Calculated properties

Within DFT (PBEsol), AlVO4 (space group Cmcm, #63) is found to have a formation energy of -2.60 eV per atom.